transition-state theory on HSE06-D3(BJ)//r²SCAN+rVV10 run on a-HfO2 slab with 6.7 surface OH per nm², H2O adsorbed on a full inhibitor layer of ethanethiol (bound by EtSH + OH* → C2H5S* + H2O; 3.3 per nm²), simulation cell cross-section 1.19 nm² (remark: r2SCAN+rVV10 missed its lab check on layers' densities and losses; one patch of a glass that a learned potential made; the reference surface relaxed to a lower form) finished: Arrhenius activation energy of molecular desorption (250 °C) = 0.49 eV, log10 of the rate constant of molecular desorption in s⁻¹ (150 °C) = 10.1, log10 of the rate constant of molecular desorption in s⁻¹ (250 °C) = 11.2, log10 of the rate constant of molecular desorption in s⁻¹ (350 °C) = 12.0, log10 of the rate constant of molecular desorption in s⁻¹ (450 °C) = 12.5